First-principles data

Cu3MgAl2O6 [C2/m] by DFT (r2SCAN) (remark: the magnetic order is undecided) -> site magnetic moment (max.) 0.28 μB, volume magnetization μ0M 0.09 T, absolute value of the spin polarization at EF 100 %, magnetic energy difference ΔE = E_other − EFM (lowest-energy other order) 0.0 meV per magnetic atom
CuFeO2 [I213] by r2SCAN+U -> theoretical smallest direct band-gap energy Eg,dir 2.15 eV